Computed values

* clean anatase-TiO2(101) slab, reacted hexafluorobutadiene (rearranged), coverage 0.86 per nm²: r2SCAN on r2SCAN+rVV10 geometries (remark: other products may be lower) shift of the vacuum level by the adsorbate (relative to the adsorbate-free surface) -0.23 eV
* Mo(111) surface reaction step Al(CH3)3Cl(s) + MoCl4(s) → Al(CH3)2Cl(s) + Mo(CH3)Cl4(s), with (s) denoting an adsorbed surface species: optB88-vdW//rev-vdW-DF2 (remark: this method puts whole depositions too far uphill) reaction energy (each species adsorbed separately) -1.35 eV